* solid Bi(C7H14NS2)3 (C7H14NS2 has SMILES CCCCN(CC)C(=S)[S-]), molecular crystal, space group P-1, 2 formula units per primitive cell: PBE0-D4//rev-vdW-DF2 (remark: the same calculation in rev-vdW-DF2 missed its lab check on differences between like compounds) enthalpy of sublimation at 298 K 230.8 kJ/mol